Computed values

Within HSE06, the (10-10) surface of Ni6Ge2Si (P-62m) (22.2 Å film) is found to have a calculated bandgap of 0.00 eV.

A neutral Ti-on-In antisite in Heusler TiCu2In (Fm-3m) (32-atom cell, from the pure elements) was studied in r2SCAN, where its formation enthalpy equals 0.54 eV.

Within HSE06, neutral interstitial N (N_i) in triclinic Al5Ti2 (P-1, triclinic) (Al-rich environment, 28 atoms per supercell) (remark: doubtful: it includes the strain energy of another functional's geometry) is found to have a formation enthalpy of -1.54 eV.

Within r2SCAN, the (11-20) trigonal Ga2Ir2MgSc surface (P-3m1, trigonal) (6.5 Å slab) is found to have an average DOS within approximately ±0.2 eV of the Fermi level of 0.419 states/eV per atom.

Within BLYP, ScTi2Fe3 (P4/mmm) is found to have an average DOS within approximately ±0.4 eV of the Fermi level of 0.731 states/eV per atom.

Within r²SCAN+SOC, monoclinic Ba8CuGa2 (C2/m, monoclinic) is found to have a formation energy of -0.15 eV atom⁻¹.

Within r²SCAN+rVV10, a sheet of Mg2SeI2 (R-3m) (1 layer) (remark: doubtful: it includes the strain energy of another functional's geometry) is found to have a formation energy of -1.42 eV atom⁻¹.

Within SCAN+rVV10, Sb substituting for Bi in Cu2BiO4 (C2/c) (1 in 4) (remark: doubtful: it includes the strain energy of another functional's geometry) is found to have a substitution energy of -1.01 eV.

Within v2-sregTM, Mg3IrAu2 (P4/mmm) is found to have a calculated bandgap of 0.00 eV.

Within optB88-vdW, the (110) tetragonal Pt3Rh5 surface (P4/mmm, tetragonal) (3.8 Å slab) (remark: doubtful: it includes the strain energy of another functional's geometry) is found to have a surface energy γ of 2.43 J m-2.

As measured, CdGeAs2 (I-42d) has a formation enthalpy of -64.8 kJ/mol, or -0.168 eV/atom. chalcopyrite cadmium germanium arsenide was studied in r2SCAN, where its formation energy equals -0.15 eV atom⁻¹.

the (10-11) hexagonal SnTi3 surface (3.4 Å slab) was studied in PBEsol, where its workfunction equals 3.83 eV.

Within SG4, a neutral Cu vacancy (next to 12 Cu, 1 La and 1 Ni) in LaNiCu11 (P-1) (26-atom cell) is found to have an average DOS within approximately ±0.4 eV of the Fermi level of 0.393 states/eV per atom.

Within PBEsol, the (100) surface of PdAu2Zn6 (C2/m) (16.7 Å film) is found to have a workfunction of 4.36 eV.

the (100) tetragonal AgGaMg2S4 surface (I-42m, tetragonal) (11.4 Å slab) was studied in PBEsol, where its electron affinity equals 4.77 eV.

The (0001) surface of Sc6Sn2O (P-3m1) (5.1 Å film) was studied in HSE06, where its calculated bandgap equals 0.00 eV.

the (010) monoclinic CdPb3SeTe3 surface (Cm, monoclinic) (11.0 Å slab) was studied in LDA, where its valence band maximum below the vacuum level equals 4.70 eV.

Within r2SCAN, P substituting for O (PO) (4-fold site) in orthorhombic calcium titanate (Imma, orthorhombic) (substitution level 1/24) is found to have a total spin magnetic moment of the cell of 1 μB and a largest local magnetic moment (spin contribution) of 0.425 μB.

Hg substituting for Ga in Zr4GaSb (P4/mcc) (1 in 4) was studied in r2SCAN, where its average DOS within approximately ±0.4 eV of the Fermi level equals 0.672 states/eV per atom.

Within PBEsol, Ga substituting for Si (GaSi) in tetragonal AgPt5Si (P4/mmm, tetragonal) (substitution level 1/4) is found to have a substitution energy of 1.28 eV.

Within PBEsol, the (11-20) trigonal As2CuLuZn surface (P3m1, trigonal) (6.0 Å slab) is found to have an electron affinity of 4.09 eV.

Ru substituting for Mn (RuMn) (site 1 of 3) in monoclinic Li7Mn5O12 (P2/m, monoclinic) (substitution level 1/10) was studied in LDA, where its average DOS within approximately ±0.4 eV of the Fermi level equals 0.298 states/eV per atom, its spin polarization ratio near the Fermi energy equals -90.63 %, its total spin magnetic moment of the cell equals 23 μB and its largest local magnetic moment (spin contribution) equals 2.341 μB.

Within r2SCAN, orthorhombic La3O7Rh (Cmcm, orthorhombic) is found to have a formation energy of -2.82 eV atom⁻¹.

hexagonal CuGaHf (P-62m, hexagonal) was studied in HSE06, where its cell volume per atom equals 16.1 Å³/atom.

The (001) surface of GdRuO4 (P21/c) (3.6 Å film) was studied in HSE06 (remark: not the ground state), where its calculated bandgap equals 1.54 eV.

Sb substituting for Se (SbSe) (site 4 of 5) in trigonal Hf4S3Se5 (P3m1, trigonal) (substitution level 1/20) was studied in HSE06+D3(BJ) (remark: doubtful: a missing or small moment may come from starting with too little spin, or none), where its calculated gap between the highest occupied and lowest unoccupied levels equals 0.000 eV, its total spin magnetic moment of the cell equals 0.000 μB and its largest local magnetic moment (spin contribution) equals 0.000 μB.

Within PBEsol, a neutral Ta monovacancy (v_Ta) (site 2 of 3) in rhombohedral C5Ta3TiV (R3m, rhombohedral) (40-atom simulation cell) is found to have an average DOS within approximately ±0.4 eV of the Fermi level of 0.336 states/eV per atom.

Within r²SCAN+rVV10, rhombohedral LaNiO3 (R-3c, rhombohedral) is found to have an average DOS within approximately ±0.4 eV of the Fermi level of 0.115 states/eV per atom, a spin polarization ratio near the Fermi energy of 92.02 % and a largest local magnetic moment (spin contribution) of 1.000 μB.

Zn substituting for Al (site 3 of 4) in TiCo2Ni3Al4 (P4mm) (1 in 16) was studied in HSE06, where its substitution energy equals 0.82 eV.

Within HSE06, the (100) surface of LaAuN (P4/nmm) (5.5 Å film) (remark: doubtful: it includes the strain energy of another functional's geometry) is found to have a surface energy γ of 1.37 J m-2.

Within r2SCAN, F substituting for B (FB) in AlB2-type magnesium diboride (P6/mmm, hexagonal) (substitution level 1/48) (remark: doubtful: a label or description may not fit the structure that was computed) is found to have a ⟨d_NN⟩ (dopant site, 3-fold coordination) of 2.025 angstrom.

Vanadium substituting for Hf (next to 5 Hf, 4 Rh and 4 Zr) in tetragonal Hf3Rh2Zr (P4mm, tetragonal) (substitution level 1/12) was studied in PBEsol+DMFT, where its largest long-lived d-shell local moment in the paramagnetic state equals 0.422 μB and its largest instantaneous d-shell magnetic moment equals 2.044 μB.